First-principles data

We ran rev-vdW-DF2 on ScI3 adsorbed on the CH3CH(CH2)CH3-precovered (3.4 nm⁻²), Al/Sc-terminated Al3Sc(111) surface (slab area 1.16 × 10⁻¹⁴ cm² per cell) (remark: the layer rearranges into a higher form than its reference, and a lower one may exist) and found that its shortest bond from adsorbate Sc to surface Al is 2.87 Å, its shortest bond from adsorbate I to surface Sc is 2.92 Å and its longest Sc-I bond length within the adsorbate is 2.80 Å.